Calculated properties

When P on Al's site in In3AlAs4 (P-43m) (an ordered alloy) is calculated with r2SCAN+rVV10 with HSE06 band edges, the zero-phonon energy for hole capture at a centre of charge +1 is 0.58 eV, the relaxation energy E_rel (hole capture, initial charge +1) is 0.18 eV, the mean phonon energy ħω for hole capture at q = +1 is 22 meV, the lower bound to the Huang-Rhys S factor for hole capture at a centre in charge state +1 is 8.3, the classical energy barrier for hole capture by multiphonon emission at charge +1 is 0.23 eV and the free-to-bound emission linewidth at 300 K (hole capture in charge state +1) is 0.23 eV. When tetragonal (P42/nmc) Hf0.5Zr0.5O2 with In on 12.5% of the cation sites and Ta on 12.5% of the cation sites (stress-free, one quasi-random Hf12Zr12In4Ta4O64 cell) is calculated with r2SCAN meta-GGA (remark: the same calculation in r2SCAN+rVV10 missed its lab check; the tetragonal cell is distorted, and is tetragonal only on average; linear only in small fields), the average clamped static dielectric constant is 54.4, the minimum principal static dielectric constant (clamped, constant strain) is 18.4, the second-largest principal static permittivity at constant strain is 48.4 and the largest principal low-frequency dielectric constant, clamped (fixed strain) is 96.3. We ran transition-state theory on HSE06-D3(BJ)//r2SCAN+rVV10 on RuO4 adsorbed on a full inhibitor layer of acetic acid (bound by AcOH + OH* → C2H3O2* + H2O; 3.4 per nm²), less one molecule per cell, on non-crystalline SiO2 with 4.1 surface OH groups per square nanometer (10 Pa gas pressure, 1.45 nm² cell) (remark: not checked against measurements; one patch of a glass that a learned potential made; the slab has a lower form; with estimated vibrations) and found that its base-10 logarithm of the equilibrium fractional coverage of the intact adsorbate at 250 °C, without reactions is -7.0. We ran optB88-vdW//r2SCAN+rVV10 on the reaction N-H* + Hf(MeCp)2Me2 → N-Hf(MeCp)2Me* + CH4 (Hf(MeCp)2Me2 = dimethylbis(methylcyclopentadienyl)hafnium) at a full inhibitor layer of acetic acid (bound by AcOH + NH2* → C2H3O2* + NH3; 4.3 per nm²) on amorphous Si3N4 film surface with NH2 and NH site densities of 4.3 and 4.3 nm⁻², respectively (in-plane cell area 1.16 nm²) (remark: not checked against measurements; its edge-sharing tetrahedra may be unusually reactive; one patch of a glass that a learned potential made; the slab has a lower form) and found that its ETS relative to the separated reactants is 1.52 eV, its activation energy from the adsorbed state is 2.73 eV and its ETS(inhibited) − ETS(uninhibited), each at its best site is 1.51 eV. When one adsorbed Mo atom at a step along the close-packed direction of Mo(110) with an alternating Mo–Cu edge is calculated with r2SCAN+rVV10 (remark: this method missed its lab check on metal adatoms; the slab's magnetism may be an artefact; the added element's arrangement is assumed; one such structure, met by chance), the adsorption energy relative to the gas-phase atom after incorporation into or restructuring of the surface is -5.919 eV. When a Zn atom (with a share of the trapped electrons; neighbours O at 2.02, 2.05 and 2.08 Å; nearest metal Ga at 2.50 Å; 1.48 Å from the defect) at an O vacancy (charge 0; the missing O was bonded to 1 Ga and 2 Zn; nearest metals Ga at 1.5 Å, Zn at 1.5 Å, Zn at 2.2 Å, Ga at 3.2 Å and Ga at 3.6 Å) in amorphous InGaZnO4 is calculated with r2SCAN meta-GGA (remark: not checked against measurements; a learned potential made the glass; with the core hole its sign may differ), the initial-state Zn 1s core-level binding energy shift relative to the Zn average in the defect-free film is 0.63 eV and the initial-state contribution to the Zn 1s binding energy shift, referenced to the same atom with no defect present is 0.92 eV. When breakdown of CCHC(C)CO already adsorbed on ruthenium (10-11) into CCHCC* and CO* is calculated with harmonic transition-state theory on optB88-vdW//rev-vdW-DF2 (remark: the same calculation in rev-vdW-DF2 missed its lab check on barriers), the lg(k_fwd/s⁻¹) at 200 °C is 8.6, the lg(k_fwd/s⁻¹) at 300 °C is 9.5, the lg(k_fwd/s⁻¹) at 400 °C is 10.1 and the log10 kb (s⁻¹ per site, unit coverages) at 300 °C is 3.0. When wurtzite GaN with Sc on an Ga site paired with a vacant N site at the 180° domain wall on (10-10) (zigzag 180° wall of IDB* type, supercell charge +1, defect coordinates (0.333, 0.667, 0), (-0.333, 0.333, 0) in the cell of the non-polar parent, A = 99 Å² per defect) is calculated with HSE06 on r2SCAN+rVV10 geometries (remark: not checked against measurements; uncorrected for its images' field, which can attract the wall), the binding energy of the defect to the domain wall, positive for attraction is 0.393 eV and the energy difference between the two domains (absolute value) is 0.000 eV. We ran HSE06 on r2SCAN+rVV10 geometries on polar o-HfO2 with 6.25% of the cations replaced by Ca and 3.12% of the O sites left vacant as compensation (σ = 0, one Hf30Ca2O62 SQS supercell, coherent polarization reversal with polar/spacer layer exchange) and found that its calculated Eg (at the transition state) is 5.40 eV. We ran ωB97M-V//ωB97X-D3(BJ) on the gas-phase dissociation MoOCl(NH2)⁺ → MoO(NH2)⁺ + Cl (remark: not checked against measurements) and found that its reaction energy for dissociation at 0 K is 3.83 eV. We ran PBE0-D3(BJ)//ωB97X-D3(BJ) on gaseous Ir(PMe3) (name: (trimethylphosphine)iridium) (remark: not checked against measurements) and found that its ionisation energy (vertical) is 6.69 eV and its AIE is 6.53 eV. When aqueous-phase [Co(C2H3O2)2(H2O)4] (octahedral, quartet, ligand bound by 2 carboxyl O; ligand, in any protonation state: acetate) is calculated with ωB97M-V/SMD//B3LYP-D4 with no outer waters, the q_IAO(Co) is 1.41 e, the mean intrinsic atomic orbital charge per acetate ligand is -0.76 e, the IAO group charge averaged over the water ligands is 0.03 e, the IAO partial charge of the most positively charged hydrogen atom is 0.430 e and the Co spin population is 2.79.